Computed values

Q: What does r2SCAN give for the (20-1) surface of ScIr32In15B32 [C2/m]?
A: The surface energy γ is 1.79 J/m2.

Q: What does r²SCAN+rVV10 give for BaSn2Bi [#123]?
A: The ΔHf is -0.45 eV/atom.

Q: What does r²SCAN+rVV10 give for Zr6C2N [#136]?
A: The modulus of rigidity (G) is 95 GPa and the Young modulus is 240 GPa.

Q: What does r2SCAN give for the N_i defect in Nb3Al2C [#213]?
A: The binding energy of an extra nitrogen atom to the host lattice is -0.60 eV, the volume change on inserting one N atom is 6.9 Å3 and the change in total magnetic moment of the cell on adding one N atom is 0.00 Bohr magnetons.

Q: What does r2SCAN give for Pd4Cu5Sb [P-1]?
A: The modulus of rigidity (G) is 50 GPa and the Young modulus is 136 GPa.

Task: estimate the r2SCAN result for Al31HfO48 [R3] (remark: the magnetic order is undecided).
Answer: largest local moment 0.26 Bohr magnetons and saturation magnetic polarisation Js 0.02 T

Task: estimate the the study of a defect (r²SCAN+rVV10, against HSE06's band edges) result for the Ag_i defect in BiIn3S4 [#9].
Answer: ΔHf of the defect at EF = E_VBM + Eg/2 in its most favorable growth limit 0.27 eV and midgap interstitial formation energy E_form relative to the elemental phase 0.22 eV

Q: What does band alignment in G0W0 (on r²SCAN's bands) give for the (1 1 -1) facet of Bi2O2(SO3) [#1]?
A: The IP (G0W0) is 7.83 eV and the EA (G0W0, most stable surface) is 4.19 eV.